Crystal	Symmetry	Case	Functional	Remark	Result
Sc2FeAg	P4/mmm, #123	-	HSE06	-	electronic DOS in a window of about ±0.2 eV centered on the Fermi energy 0.370 states/eV per atom; average Fermi velocity 6.374 10⁵ m/s
BaGa2Al4	Cmmm, #65	(110) surface, 8.6 Å film	r2SCAN	doubtful	electronic DOS in a window of about ±0.2 eV centered on the Fermi energy 0.344 states/eV per atom
HfMoGe	Pnma, #62	(100) surface, 10.4 Å film	HSE06	-	electronic DOS in a window of about ±0.2 eV centered on the Fermi energy 0.412 states/eV per atom
Pt2Ni3	I4/mmm	(101) surface, 7.9 Å film	PBEsol	-	electronic DOS in a window of about ±0.2 eV centered on the Fermi energy 1.791 states/eV per atom; spin polarisation near the Fermi level -55.75 %; largest on-site spin moment 0.854 μ_B
ZrAu2Ga	Fm-3m, #225	-	WC	doubtful	electronic DOS in a window of about ±0.2 eV centered on the Fermi energy 0.387 states/eV per atom
TaPt8	I4/mmm	-	r2SCAN	-	electronic DOS in a window of about ±0.2 eV centered on the Fermi energy 0.827 states/eV per atom
CsNa2Bi	P-3m1, #164	(10-10) surface, 9.7 Å film	PBEsol	-	electronic DOS in a window of about ±0.2 eV centered on the Fermi energy 0.203 states/eV per atom
MgPd5Zn2	I4/mmm, #139	(100) surface, 8.2 Å film	HSE06	-	electronic DOS in a window of about ±0.2 eV centered on the Fermi energy 0.152 states/eV per atom
HfTiNbN3	P3m1	(11-20) surface, 6.2 Å film	BLYP	-	electronic DOS in a window of about ±0.2 eV centered on the Fermi energy 0.513 states/eV per atom
MoRu6	C2/m, #12	-	MS1	-	electronic DOS in a window of about ±0.2 eV centered on the Fermi energy 1.022 states/eV per atom
AlNbC2	R-3m, #166	(11-20) surface, 4.7 Å film	mBEEF	-	electronic DOS in a window of about ±0.2 eV centered on the Fermi energy 0.417 states/eV per atom
La5As4Bi	R-3m, #166	(11-20) surface, 6.5 Å film	PBEsol	-	electronic DOS in a window of about ±0.2 eV centered on the Fermi energy 0.594 states/eV per atom